Compound, Space group, Case, Theory, Remark, Result
an extra Y atom in phosphosilicate glass with one P to eight Si, -, "charge 0, mean over cells' lowest sites", r2SCAN, the glass is a bond-switching model, "Bader effective charge of Y, positive for electron loss 2.27 e; total magnetic moment 1 μ_B"
single Y interstitial in amorphous sp² BN, -, "charge state q = +3, lowest-energy site per supercell, averaged over supercells", r2SCAN, the glass is a bond-switching model, "Bader effective charge of Y, positive for electron loss 2.13 e; total magnetic moment 0.0 μ_B"
Pd2Si, P-62m, "Y migration by the vacancy mechanism, on Pd's site, paired with a vacancy of Pd", r2SCAN, -, "Bader charge on Y in the most stable configuration 1.74 e; local magnetic moment on Y in the most stable configuration 0 μ_B; defect-induced volume change upon relaxation, lowest-energy state 4.7 Å³; nearest yttrium-palladium separation in the lowest-energy state 2.84 Å; nearest yttrium-silicon separation in the lowest-energy state 2.92 Å"
hexagonal AlTi2N, #194, "yttrium diffusion by exchange with a vacancy, substitutional on the Al site, paired with V_Al", r2SCAN, -, "Bader charge on Y in the most stable configuration 0.73 e; local magnetic moment on Y in the most stable configuration 0 μ_B; defect-induced volume change upon relaxation, lowest-energy state 8.9 Å³; nearest yttrium-titanium separation in the lowest-energy state 2.61 Å; nearest yttrium-aluminum separation in the lowest-energy state 2.90 Å"